First-principles data

Within r²SCAN on HSE06 geometries, As on Ga's site next to a vacancy of Ga in zinc-blende GaAs in F-43m (charge 0, spin 1/2, about C1 symmetry, nucleus: As with 4 Ga at 2.45 to 2.48 Å, 4.05 Å from the atom with the most spin) (remark: probably depends on the cell's size; the isotropic part lacks core polarization; in a test radical the isotropic part was over 25% off the all-electron value) is found to have an isotropic ⁷⁵As hyperfine coupling a of 25.9 MHz and an axial ⁷⁵As hyperfine coupling b (A∥ = a + 2b) of 19.6 MHz.
The As-Ga pair (As_Si–Ga_Si) in alpha-quartz silica in P3_221, #154 (charge -1, spin 1/2, about C1 symmetry, nucleus: As with 4 O at 1.69 to 1.88 Å, part of the defect and with the most spin) was studied in DD-PBE0 on HSE06 geometries (remark: this charge is never the stable one; the isotropic part lacks core polarization), where its isotropic ⁷⁵As hyperfine coupling a equals 4134 MHz and its axial ⁷⁵As hyperfine coupling b (A∥ = a + 2b) equals 101 MHz.
Within r²SCAN on HSE06 geometries, As on C's site next to N on C's site in C in Fd-3m (charge +1, spin 1/2, about Cs symmetry, nucleus: As with 1 N at 1.71 Å and 3 C at 1.77 to 1.78 Å, part of the defect, 2.71 Å from the atom with the most spin) (remark: the isotropic part lacks core polarization; in a test radical the isotropic part was over 25% off the all-electron value) is found to have an isotropic ⁷⁵As hyperfine coupling a of 2.10 MHz and an axial ⁷⁵As hyperfine coupling b (A∥ = a + 2b) of -1.45 MHz.
Within PBEsol on HSE06 geometries, an As dopant on a Si site adjacent to a vanadium dopant on a Si site in 4H-silicon carbide (4H polytype, charge +1, spin 1/2, on the hexagonal site of Si and the quasi-cubic site of Si, about Cs symmetry, nucleus: As with 4 C at 1.91 to 1.93 Å, part of the defect, 3.17 Å from the atom with the most spin) (remark: the isotropic part lacks core polarization; in a test radical the isotropic part was over 25% off the all-electron value) is found to have an isotropic ⁷⁵As hyperfine coupling a of 247 MHz and an axial ⁷⁵As hyperfine coupling b (A∥ = a + 2b) of 7.13 MHz.